DFT results

formula & system & functional & remark & result \\
\hline
wurtzite AlN co-doped with Ca (12.5% of cation sites) and Hf (12.5% of cation sites) & fully relaxed, one Al$_{36}$Ca$_6$Hf$_6$N$_{48}$ SQS, uniform switching through the layered hexagonal (P6_3/mmc) structure & LDA & not checked against measurements & transition-state energy for polarization switching, relative to the initial polar state 123.7 meV per formula unit; relative energy of the reversed state (initial state = 0, dopants not redistributed) -10.3 meV per formula unit; spontaneous polarisation along c, taken as half the switched charge 116.3 μC/cm² \\
an adlayer of atomic Ta on Al-terminated Al3Ta(110) & 1.4 nm² cell & rev-vdW-DF2 & lies above a mixture of thinner and denser layers in rev-vdW-DF2 & work function of the adsorbate-covered surface at 8.6 per nm² 4.44 eV; average net Bader charge on each adsorbate at 8.6 nm^-2 -0.23 e; work function of the adsorbate-covered surface at 11.5 per nm² 4.12 eV; average net Bader charge on each adsorbate at 11.5 nm^-2 -0.23 e; work function of the adsorbate-covered surface at 12.9 per nm² 4.26 eV; work function of the adsorbate-covered surface at 15.8 per nm² 4.00 eV \\